Calculated properties

| Crystal | Symmetry | Functional | Remark | ΔE (vs. P-4m2 phase) [meV atom⁻¹] |
|---|---|---|---|---|
| orthorhombic BeZnTe2 | Pmn2_1 | PBE0 | doubtful: it includes the strain energy of another functional's geometry | -6.87 |
| tetragonal BeHgS2 | I-42d | HSE06 hybrid DFT | doubtful: it includes the strain energy of another functional's geometry | -56.77 |
| chalcopyrite In0.5Ga0.5P | - | GFN1-xTB (tight binding) | - | -17.94 |